{"compound": "ordered MgSn0.5Si0.5N2", "space_group": "I-42m, tetragonal", "system": "Al-for-Si substitution (Al_Si), 1 out of 5", "method": "DFT (LDA)", "remark": "doubtful: it includes the strain energy of another functional's geometry", "energy of substitution [eV]": 1.85}
{"compound": "Y2Rh3PdGa4", "space_group": "C222, orthorhombic", "system": "Ti-for-Y substitution (Ti_Y), 1 out of 6", "method": "DFT-HSE06", "remark": "doubtful: it includes the strain energy of another functional's geometry", "energy of substitution [eV]": 2.47}